Computed values

Task: estimate the r2SCAN result for Pd4Al3Ga3 in Pm (Pm order with 61% unlike pairs).
Answer: atomic volume 16.0 A^3/atom